First-principles data

formula  space group  system  method  remark  result
NiCr2S4  C2/m  -  HSE  doubtful  magnetization M 0.6 μ_B/atom
InAl<sub>3</sub>As<sub>2</sub>P<sub>2</sub>  P3m1  uniaxially strained by -1.5% along [11-20], zero transverse strain  OFR2  -  hole effective mass (harmonic mean over directions) 0.349 mₑ; strain energy 2.330 meV/atom; tension-positive uniaxial stress -2.064 GPa
ScPbIO6  P312  -  GGA-PBEsol  -  elastic constant C<sub>13</sub> 55.63 GPa; elastic constant C<sub>33</sub> 96.75 GPa; elastic constant C<sub>44</sub> 37.80 GPa; isotropic Poisson ratio (VRH) 0.322; isotropic aggregate V<sub>P</sub> 4.859 km/s; speed of sound (shear waves, polycrystal) 2.488 km/s
Ca<sub>3</sub>Ag<sub>2</sub>Ga  P4/mmm  -  LDA  -  average DOS within approximately ±0.2 eV of the Fermi level 0.619 states/eV per atom